DFT-HSE06 gives Sc₄As₃S (Cmmm) (on the lattice of Sc4P3S) a calculated E_gap of 0.00 eV.
DFT-PBEsol gives Sc₄RuCo intermetallic (P4/mmm) a magnetization M of 0.10 μB per atom.
HISS predicts that InFeGaF6 (C2) (spins up-down-up-down) has a largest on-site spin moment of 3.504 μB and a relative energy ΔE (FM start = 0) of -0.184 meV per Fe atom.
DFT-r2SCAN gives Cr2Mn3Al (P4/mmm) (at 7.5 GPa) a unit-cell parameter a of 2.782 Å, a lattice parameter c of 8.437 Å, a theoretical density of 7.523 g/cc, a ⟨dNN⟩ of 2.375 Å, a shortest Cr–X distance (X in the first shell) of 2.330 Å and a longest Cr–neighbour distance in the first coordination sphere of 2.429 Å.